Crystal  Symmetry  Case  Theory  Remark  Result
YCu4Al8  I4/mmm  r2SCAN structure  HSE06 + Boltzmann transport with a constant mean free path  the same calculation in r2SCAN missed its lab check; a component's sign depends on the scattering that is assumed  low-field ordinary Hall constant at 295 K for a field applied along the a direction (positive if hole-like) 2.48 ×10⁻¹⁰ m³/C; ordinary part of the weak-field Hall coefficient at 295 K for H//c (R<sub>H</sub> < 0 if electron-like) -2.14 ×10⁻¹⁰ m³/C; orientationally averaged weak-field ordinary Hall coefficient at 295 K 0.938 ×10⁻¹⁰ m³/C
Li<sub>2</sub>CuSn<sub>2</sub>  No. 141  r2SCAN structure  PBEsol + Boltzmann transport with a constant mean free path  the same calculation in r2SCAN missed its lab check  low-field ordinary Hall constant at 295 K for a field applied along the a direction (positive if hole-like) 6.41 ×10⁻¹⁰ m³/C; ordinary part of the weak-field Hall coefficient at 295 K for H//c (R<sub>H</sub> < 0 if electron-like) 2.06 ×10⁻¹⁰ m³/C; orientationally averaged weak-field ordinary Hall coefficient at 295 K 4.96 ×10⁻¹⁰ m³/C
cubic Laves phase NaAu<sub>2</sub>  -  r2SCAN structure  r2SCAN + SOC + Boltzmann transport with a constant relaxation time  the same calculation in r2SCAN missed its lab check on Hall coefficients for a constant mean free path  ordinary R<sub>H</sub> at 295 K (low-field limit, negative if electron-like) -0.573 ×10⁻¹⁰ m³/C
SrBi3  Pm-3m  r2SCAN structure  PBEsol + Boltzmann transport with a constant mean free path  the same calculation in r2SCAN missed its lab check; without dispersion, so weakly bound layers or chains may lie too far apart  ordinary R<sub>H</sub> at 295 K (low-field limit, negative if electron-like) 1.46 ×10⁻¹⁰ m³/C
Os<sub>2</sub>Al<sub>3</sub>  No. 139  r2SCAN structure  LAK + Boltzmann transport with a constant relaxation time  the same calculation in r2SCAN missed its lab check on Hall coefficients for a constant mean free path; so anisotropic that a polycrystal's value can lie far from the mean  low-field ordinary Hall constant at 295 K for a field applied along the a direction (positive if hole-like) 2.39 ×10⁻¹⁰ m³/C; ordinary part of the weak-field Hall coefficient at 295 K for H//c (R<sub>H</sub> < 0 if electron-like) 5.05 ×10⁻¹⁰ m³/C; orientationally averaged weak-field ordinary Hall coefficient at 295 K 3.28 ×10⁻¹⁰ m³/C
Al4Ca  I4/mmm  r2SCAN structure  HSE06 + Boltzmann transport with a constant relaxation time  the same calculation in r2SCAN missed its lab check on Hall coefficients for a constant mean free path; the mean Hall coefficient's sign depends on the scattering that is assumed; so anisotropic that a polycrystal's value can lie far from the mean  low-field ordinary Hall constant at 295 K for a field applied along the a direction (positive if hole-like) 3.09 ×10⁻¹⁰ m³/C; ordinary part of the weak-field Hall coefficient at 295 K for H//c (R<sub>H</sub> < 0 if electron-like) 0.747 ×10⁻¹⁰ m³/C; orientationally averaged weak-field ordinary Hall coefficient at 295 K 2.31 ×10⁻¹⁰ m³/C
MgGa  No. 88  r2SCAN structure  HSE06 + Boltzmann transport with a constant mean free path  the same calculation in r2SCAN missed its lab check  low-field ordinary Hall constant at 295 K for a field applied along the a direction (positive if hole-like) 1.45 ×10⁻¹⁰ m³/C; ordinary part of the weak-field Hall coefficient at 295 K for H//c (R<sub>H</sub> < 0 if electron-like) 3.10 ×10⁻¹⁰ m³/C; orientationally averaged weak-field ordinary Hall coefficient at 295 K 2.00 ×10⁻¹⁰ m³/C
SrGaGe  No. 194  r2SCAN structure  LAK + Boltzmann transport with a constant relaxation time  the same calculation in r2SCAN missed its lab check on Hall coefficients for a constant mean free path; the mean Hall coefficient's sign depends on the scattering that is assumed  low-field ordinary Hall constant at 295 K for a field applied along the a direction (positive if hole-like) -4.27 ×10⁻¹⁰ m³/C; ordinary part of the weak-field Hall coefficient at 295 K for H//c (R<sub>H</sub> < 0 if electron-like) -2.60 ×10⁻¹⁰ m³/C; orientationally averaged weak-field ordinary Hall coefficient at 295 K -3.71 ×10⁻¹⁰ m³/C
α-calcium metal  -  r2SCAN structure  HSE06 + Boltzmann transport with a constant mean free path  the same calculation in r2SCAN missed its lab check  ordinary R<sub>H</sub> at 295 K (low-field limit, negative if electron-like) -0.236 ×10⁻¹⁰ m³/C
NaLuPd<sub>6</sub>O<sub>8</sub>  No. 200  r2SCAN structure  r2SCAN + SOC + Boltzmann transport with a constant mean free path  the same calculation in r2SCAN missed its lab check; it has a gap, or nearly one, in some functional, so may be no metal  ordinary R<sub>H</sub> at 295 K (low-field limit, negative if electron-like) 5.59 ×10⁻¹⁰ m³/C
Mg<sub>3</sub>Au  No. 165  r2SCAN structure  r2SCAN + SOC + Boltzmann transport with a constant relaxation time  the same calculation in r2SCAN missed its lab check on Hall coefficients for a constant mean free path; a component's sign depends on the scattering that is assumed  low-field ordinary Hall constant at 295 K for a field applied along the a direction (positive if hole-like) 0.524 ×10⁻¹⁰ m³/C; ordinary part of the weak-field Hall coefficient at 295 K for H//c (R<sub>H</sub> < 0 if electron-like) 2.13 ×10⁻¹⁰ m³/C; orientationally averaged weak-field ordinary Hall coefficient at 295 K 1.06 ×10⁻¹⁰ m³/C
CuSe<sub>2</sub> (copper diselenide)  No. 58  r2SCAN structure, axes c < a < b  r2SCAN + SOC + Boltzmann transport with a constant relaxation time  the same calculation in r2SCAN missed its lab check on Hall coefficients for a constant mean free path  low-field ordinary Hall constant at 295 K for a field applied along the a direction (positive if hole-like) 1.43 ×10⁻¹⁰ m³/C; low-field Hall coefficient R<sub>0</sub> for H ∥ b at T = 295 K 2.54 ×10⁻¹⁰ m³/C; ordinary part of the weak-field Hall coefficient at 295 K for H//c (R<sub>H</sub> < 0 if electron-like) 3.46 ×10⁻¹⁰ m³/C; orientationally averaged weak-field ordinary Hall coefficient at 295 K 2.48 ×10⁻¹⁰ m³/C
hexagonal barium titanium trisulfide  No. 194  r2SCAN structure  r2SCAN + Boltzmann transport with a constant relaxation time  this method missed its lab check on Hall coefficients for a constant mean free path; its Fermi surface is small, so slight doping could change this greatly; it has a gap, or nearly one, in some functional, so may be no metal; a component's sign depends on the scattering that is assumed; may not be converged  low-field ordinary Hall constant at 295 K for a field applied along the a direction (positive if hole-like) -242 ×10⁻¹⁰ m³/C; ordinary part of the weak-field Hall coefficient at 295 K for H//c (R<sub>H</sub> < 0 if electron-like) -137 ×10⁻¹⁰ m³/C; orientationally averaged weak-field ordinary Hall coefficient at 295 K -207 ×10⁻¹⁰ m³/C
TaIr  No. 51  r2SCAN structure, axes b < c < a  r2SCAN + SOC + Boltzmann transport with a constant relaxation time  the same calculation in r2SCAN missed its lab check on Hall coefficients for a constant mean free path; a component's sign depends on the scattering that is assumed  low-field ordinary Hall constant at 295 K for a field applied along the a direction (positive if hole-like) 0.751 ×10⁻¹⁰ m³/C; low-field Hall coefficient R<sub>0</sub> for H ∥ b at T = 295 K 0.679 ×10⁻¹⁰ m³/C; ordinary part of the weak-field Hall coefficient at 295 K for H//c (R<sub>H</sub> < 0 if electron-like) 0.794 ×10⁻¹⁰ m³/C; orientationally averaged weak-field ordinary Hall coefficient at 295 K 0.741 ×10⁻¹⁰ m³/C
YNiSn  No. 62  r2SCAN structure, axes b < a < c  HSE06 + Boltzmann transport with a constant mean free path  the same calculation in r2SCAN missed its lab check; so anisotropic that a polycrystal's value can lie far from the mean  low-field ordinary Hall constant at 295 K for a field applied along the a direction (positive if hole-like) 5.30 ×10⁻¹⁰ m³/C; low-field Hall coefficient R<sub>0</sub> for H ∥ b at T = 295 K -0.645 ×10⁻¹⁰ m³/C; ordinary part of the weak-field Hall coefficient at 295 K for H//c (R<sub>H</sub> < 0 if electron-like) 3.04 ×10⁻¹⁰ m³/C; orientationally averaged weak-field ordinary Hall coefficient at 295 K 2.56 ×10⁻¹⁰ m³/C
Ag<sub>2</sub>ScAl  No. 225  r2SCAN structure  PBEsol + Boltzmann transport with a constant relaxation time  the same calculation in r2SCAN missed its lab check on Hall coefficients for a constant mean free path  ordinary R<sub>H</sub> at 295 K (low-field limit, negative if electron-like) 0.423 ×10⁻¹⁰ m³/C
NiCuSb2  P-3m1  r2SCAN structure  r2SCAN + SOC + Boltzmann transport with a constant relaxation time  the same calculation in r2SCAN missed its lab check on Hall coefficients for a constant mean free path; the mean Hall coefficient's sign depends on the scattering that is assumed  low-field ordinary Hall constant at 295 K for a field applied along the a direction (positive if hole-like) -0.249 ×10⁻¹⁰ m³/C; ordinary part of the weak-field Hall coefficient at 295 K for H//c (R<sub>H</sub> < 0 if electron-like) 0.093 ×10⁻¹⁰ m³/C; orientationally averaged weak-field ordinary Hall coefficient at 295 K -0.135 ×10⁻¹⁰ m³/C
LuGa3  Pm-3m  r2SCAN structure  r2SCAN + Boltzmann transport with a constant relaxation time  this method missed its lab check on Hall coefficients for a constant mean free path  ordinary R<sub>H</sub> at 295 K (low-field limit, negative if electron-like) -2.48 ×10⁻¹⁰ m³/C
HfOs2  P63/mmc  r2SCAN structure  PBEsol + Boltzmann transport with a constant mean free path  the same calculation in r2SCAN missed its lab check  low-field ordinary Hall constant at 295 K for a field applied along the a direction (positive if hole-like) 0.495 ×10⁻¹⁰ m³/C; ordinary part of the weak-field Hall coefficient at 295 K for H//c (R<sub>H</sub> < 0 if electron-like) -2.80 ×10⁻¹⁰ m³/C; orientationally averaged weak-field ordinary Hall coefficient at 295 K -0.602 ×10⁻¹⁰ m³/C
Zr<sub>3</sub>NiO  No. 63  r2SCAN structure, axes a < c < b  r2SCAN + SOC + Boltzmann transport with a constant mean free path  the same calculation in r2SCAN missed its lab check; a component's sign depends on the scattering that is assumed  low-field ordinary Hall constant at 295 K for a field applied along the a direction (positive if hole-like) -1.84 ×10⁻¹⁰ m³/C; low-field Hall coefficient R<sub>0</sub> for H ∥ b at T = 295 K -3.52 ×10⁻¹⁰ m³/C; ordinary part of the weak-field Hall coefficient at 295 K for H//c (R<sub>H</sub> < 0 if electron-like) 0.576 ×10⁻¹⁰ m³/C; orientationally averaged weak-field ordinary Hall coefficient at 295 K -1.60 ×10⁻¹⁰ m³/C
SrMg<sub>2</sub>Pd  No. 63  r2SCAN structure, axes a < c < b  r2SCAN + Boltzmann transport with a constant relaxation time  this method missed its lab check on Hall coefficients for a constant mean free path; a component's sign depends on the scattering that is assumed; so anisotropic that a polycrystal's value can lie far from the mean  low-field ordinary Hall constant at 295 K for a field applied along the a direction (positive if hole-like) -1.69 ×10⁻¹⁰ m³/C; low-field Hall coefficient R<sub>0</sub> for H ∥ b at T = 295 K 0.680 ×10⁻¹⁰ m³/C; ordinary part of the weak-field Hall coefficient at 295 K for H//c (R<sub>H</sub> < 0 if electron-like) 1.00 ×10⁻¹⁰ m³/C; orientationally averaged weak-field ordinary Hall coefficient at 295 K -0.004 ×10⁻¹⁰ m³/C
Ir3Si  I4/mcm  r2SCAN structure  r2SCAN + SOC + Boltzmann transport with a constant relaxation time  the same calculation in r2SCAN missed its lab check on Hall coefficients for a constant mean free path; the mean Hall coefficient's sign depends on the scattering that is assumed  low-field ordinary Hall constant at 295 K for a field applied along the a direction (positive if hole-like) -0.458 ×10⁻¹⁰ m³/C; ordinary part of the weak-field Hall coefficient at 295 K for H//c (R<sub>H</sub> < 0 if electron-like) -0.212 ×10⁻¹⁰ m³/C; orientationally averaged weak-field ordinary Hall coefficient at 295 K -0.376 ×10⁻¹⁰ m³/C
YNiSi  Pnma  r2SCAN structure, axes b < a < c  HSE06 + Boltzmann transport with a constant mean free path  the same calculation in r2SCAN missed its lab check; so anisotropic that a polycrystal's value can lie far from the mean  low-field ordinary Hall constant at 295 K for a field applied along the a direction (positive if hole-like) 4.60 ×10⁻¹⁰ m³/C; low-field Hall coefficient R<sub>0</sub> for H ∥ b at T = 295 K -1.27 ×10⁻¹⁰ m³/C; ordinary part of the weak-field Hall coefficient at 295 K for H//c (R<sub>H</sub> < 0 if electron-like) 3.12 ×10⁻¹⁰ m³/C; orientationally averaged weak-field ordinary Hall coefficient at 295 K 2.15 ×10⁻¹⁰ m³/C
beta-strontium disilicide  -  r2SCAN structure  r2SCAN + Boltzmann transport with a constant relaxation time  this method missed its lab check on Hall coefficients for a constant mean free path; a component's sign depends on the scattering that is assumed  low-field ordinary Hall constant at 295 K for a field applied along the a direction (positive if hole-like) 3.64 ×10⁻¹⁰ m³/C; ordinary part of the weak-field Hall coefficient at 295 K for H//c (R<sub>H</sub> < 0 if electron-like) 0.253 ×10⁻¹⁰ m³/C; orientationally averaged weak-field ordinary Hall coefficient at 295 K 2.51 ×10⁻¹⁰ m³/C